Calculated properties

crystal; case; method; remark; result
reaction Pt(CH3)(Cp)* → Pt(CH3)* + (Cp)* on Si-terminated PtSi(011) (axes b < a < c); -; rev-vdW-DF2; "this method puts whole depositions too far uphill; the surface itself rearranges"; reaction energy at infinite separation of the adsorbed species -0.27 eV
CH₃CO* → CH₃C* + O* on Rh(111); -; r2SCAN+rVV10//rev-vdW-DF2; "not checked against measurements; the slab's lower magnetic state isn't used"; reaction energy at infinite separation of the adsorbed species -0.46 eV
surface reaction CCCC_ads → CCC_ads + C_ads at the Al-terminated (110) surface of Al₃Ti; -; r2SCAN+rVV10//rev-vdW-DF2; not checked against measurements; reaction energy at infinite separation of the adsorbed species -0.90 eV
elementary step H₂* + O* ⟶ OH* + H* on O-precovered Mo(110) at 8.0 O per nm²; 1.12 nm² cell; optB88-vdW//rev-vdW-DF2; not checked against measurements; reaction energy at infinite separation of the adsorbed species -0.13 eV
bare Ru(0001); "reaction Ru(cymene)(chd) → C16H21Ru* + H* (by C-H scission; Ru(cymene)(chd) = (1,3-cyclohexadiene)(p-cymene)ruthenium) at a full inhibitor layer of bis(dimethylamino)dimethylsilane (bound by SiMe2(NMe2)2 → SiC6H17N2* + ½ H2; 1.9 per nm²), less one molecule per cell,, 1.57 nm² cell"; rev-vdW-DF2//r2SCAN+rVV10; "not checked against measurements; a spectator ligand has slipped on or left its metal"; adsorbed-product state energy with respect to the isolated reactants -1.38 eV
CHCHCHCCH(ads) → CHCHCCH(ads) + CH(ads) on Al-terminated theta-CuAl₂(001); -; rev-vdW-DF2; not checked against measurements; reaction energy at infinite separation of the adsorbed species 0.14 eV
pristine Cu(111); "reaction C6H13S* + H2O → HexSH + OH* at a full inhibitor layer of hexanethiol (bound by HexSH → C6H13S* + ½ H2; 6.1 per nm²), 1.48 nm² cell"; optB88-vdW//r2SCAN+rVV10; r2SCAN+rVV10 missed its lab check on layers' densities and losses; "adsorbed-product state energy with respect to the isolated reactants 1.14 eV; overall energy change of reaction from isolated reactants to isolated products 2.02 eV; energy required to desorb the gaseous product 0.87 eV"
reaction TaI₅* + SiCl₃* → TaI₄* + SiCl₃I* on the Si-terminated TaSi₂(101̄2) surface; -; optB88-vdW//rev-vdW-DF2; this method puts whole depositions too far uphill; reaction energy at infinite separation of the adsorbed species 0.07 eV
reaction MoH(NH3)Cp2* → MoHCp2* + NH3* on Mo/N-terminated β-Mo2N(001); -; RPBE//rev-vdW-DF2; "this method puts whole depositions too far uphill; the program warned about an electronic state"; reaction energy at infinite separation of the adsorbed species -0.95 eV
otherwise clean Si(001)-2x1 strained in plane by +3.0%; "reaction SiH2Cl* → SiH2* + Cl* (decomposition of an adsorbed fragment; the group's Cl moves to a surface Si atom that is three or more bonds from its site, and its Si atom bonds to a surface Si atom that is two bonds from its site) at the two atoms of one dimer (Si-SiH2Cl and Si-Cl), 2.51 nm² cell"; rev-vdW-DF2//r2SCAN+rVV10; "not checked against measurements; a bare dimer is flat rather than buckled in some state; on this stretched face a flat dimer may be lower"; reaction energy to the product, at the best site found -0.70 eV
CCHOH* → CCHO* + H* on Ir(111); -; r2SCAN+rVV10//rev-vdW-DF2; not checked against measurements; reaction energy at infinite separation of the adsorbed species 0.29 eV
a-Al₂O₃ with an OH site density of 7.2 sites/nm²; "reaction O-H* + MoOF4 → O-MoOF3* + HF at a full inhibitor layer of aniline (bound by aniline + OH* → C6H6N* + H2O; 4.5 per nm²), less one molecule per cell,, 1.11 nm² cell"; HSE06-D3(BJ)//r2SCAN+rVV10; "not checked against measurements; one patch of a glass that a learned potential made; other bonds change too; the slab has a lower form"; overall energy change of reaction from isolated reactants to isolated products -0.31 eV
AlN(0001) with 0.75 ML NH₂ + 0.25 ML NH₃ on the surface Al atoms; reaction Ru(tmm)(CO)3 → Ru(tmm)(CO)2* + CO (Ru(tmm)(CO)3 = tricarbonyl(trimethylenemethane)ruthenium), 1.00 nm² cell; rev-vdW-DF2//r2SCAN+rVV10; "not checked against measurements; the polar slab has an unscreened field"; "adsorbed-product state energy with respect to the isolated reactants 0.70 eV; overall energy change of reaction from isolated reactants to isolated products 0.86 eV; energy required to desorb the gaseous product 0.16 eV"
a-HfO₂ with an OH site density of 6.7 sites/nm²; reaction GeH4 → GeH3* + H*, 1.19 nm² cell; HSE06-D3(BJ)//r2SCAN+rVV10; "not checked against measurements; one patch of a glass that a learned potential made; the product is barely a minimum"; adsorbed-product state energy with respect to the isolated reactants 0.84 eV
amorphous SiO₂ surface bearing 4.1 OH groups per nm²; "reaction O-H* + (O)2BCl* → (O)3B* + HCl (later ligand exchange; following O-H* + BCl3 → O-BCl2* + HCl and then O-H* + O-BCl2* → (O)2BCl* + HCl; the grafted B is bonded to two O of the surface), 1.45 nm² cell"; ωB97M-V//r2SCAN+rVV10 with a CCSD(T) cluster correction; "not checked against measurements; may be largely strain; one patch of a glass that a learned potential made"; "reaction energy to the separated products 1.48 eV; E_rxn, adsorbed final state, no desorption 1.24 eV; energy of desorption of the gaseous product 0.24 eV"
HfAl₂O₅ in the amorphous state; reaction Al-O + H2O → Al-OH + H-O of one molecule with one Al-O bond, at one 1.77 Å bond picked as typical, with the attacked Al bonded to 4 O, and the leaving O to 2 Al and 1 Hf at angles of 113° and 142° to the bond; r2SCAN+rVV10; "this method missed its lab check on reaction energies; a learned potential made the glass; other bonds change too; the search is unsure in glasses with a metal; the attacked bond doesn't fully break"; ΔE_rxn (vs. free molecule + empty glass, negative = favourable) 0.41 eV